DFT results

Crystal  Symmetry  Case  Method  Remark  Result
orthorhombic NbMoSe<sub>4</sub>  Pmma  -  rev-vdW-DF2  doubtful: it includes the strain energy of another functional's geometry  relative energy vs. Pmmn ordering 0.751 meV atom⁻¹
rhombohedral Pb<sub>2</sub>CdSnTe<sub>4</sub>  R3m  -0.5% uniaxial strain along [0001]  PET-OMat-S (machine-learned potential)  -  atomic volume 33.1 A^3/atom
cubic Rb<sub>2</sub>NaSmCl<sub>6</sub>  Fm-3m  on the lattice of Cs2NaSmCl6  PBEsol+SOC  -  maximum site-projected spin moment 4.975 μB; maximum absolute local orbital moment 2.430 μB
tetragonal CaLaMg  I4mm  -  DFT-PBEsol  -  lowest zone-center optical phonon frequency (negative if imaginary) 106.4 1/cm